Formula	Space group	Functional	Result
LaCoNS	P6_3mc	r2SCAN+rVV10	volume 18.1 Å³/atom
CsBi(SO4)2	P321	DFT-HSE06	calculated band gap 5.93 eV